| Compound | Space group | Functional | Result |
|---|---|---|---|
| AlPtSr | P4/nmm, #129 | r²SCAN | density 7.30 g/cm³; energy above competing phases -11 meV/atom; cohesive energy 4.64 eV/atom; states at Fermi level 0.59 per eV per atom |
| Al₂BiSe₄ | P4/nnc, #126 | r2SCAN+rVV10 | volume 27 Å³ per atom |